Simulation summary

Task: estimate the HSE06@PBE result for a (1 0 0) slab of tetragonal Cl4 K2 Mg1 (I4/mmm, tetragonal) (film 9.8 angstroms in thickness).
Answer: EA 1.42 eV

Measurements on AlN (phase not stated) find an electron affinity of 1.9 eV (clean surface, approximate).
Task: estimate the HSE06@PBE result for a (1 1 0) slab of 3C-AlN (film 13.9 angstroms in thickness).
Answer: EA 2.58 eV

Task: estimate the HSE06@PBE result for an atomically thin sheet of rhombohedral In1 S1 (R3m, rhombohedral) (4 layers thick) (remark: doubtful).
Answer: EA 4.60 eV

Q: What does DFT-LDA give for an atomically thin sheet of β-HfNI (2 layers thick)?
A: The EA is 4.33 eV.

Task: estimate the HSE06@PBE result for a (11-20) slab of trigonal C1 La1 Li3 Se1 (P3m1, trigonal) (film 6.1 angstroms in thickness).
Answer: EA 1.93 eV

When O2 Si1 (amorphous) is measured, the electron affinity is 0.9 eV (298 K).
Task: estimate the GGA-PBE result for a (1 1 0) slab of tetragonal O2 Si1 (I-4, tetragonal) (film 12.5 angstroms in thickness).
Answer: EA 4.39 eV

Q: What does revTPSS give for a neutral Mo-site vacancy (V_Mo) in a sheet of Mo1 S2 (supercell of 36 atoms at an in-plane biaxial strain of +1.2%)?
A: The EA is 5.58 eV.

Q: What does r2SCAN+rVV10 give for an atomically thin sheet of orthorhombic Br1 O1 V1 (Pmmn, orthorhombic) (thickness 1 layer)?
A: The EA is 5.22 eV.

Task: estimate the PBE+D3(BJ) result for a sheet of AlOCl (Pmmn) (2 layers).
Answer: EA 2.09 eV

When HgTe (F-43m) is measured, the electron affinity is 5.5 eV.
Q: What does HSE03 give for a (10-10) slab of wurtzite HgTe (P63mc, hexagonal) (film 16.0 angstroms in thickness)?
A: The EA is 4.50 eV.

Q: What does GGA-PBEsol give for a (11-20) slab of rhombohedral Cd1 Ge2 Li2 Sn1 (R3m, rhombohedral) (film 4.5 angstroms in thickness)?
A: The EA is 3.62 eV.

When InN (P63mc) is measured, the electron affinity is 5.8 eV.
Task: estimate the RPBE result for a (1 1 0) slab of zinc-blende InN (film 3.6 angstroms in thickness).
Answer: EA 4.12 eV